Simulation summary

## LaMg2AuIn [I4mm]
DFT-r2SCAN results
unscreened plasma energy of free electrons: 4.66 eV
least unscreened plasma energy over polarisations: 4.16 eV
lowest plasmon: 11.14 eV
plasmonic quality −ε1/ε2 at 633 nm: 0.55
sunlight absorbed by an opaque piece: 35 %
daylight through a 10 nm film: 32 %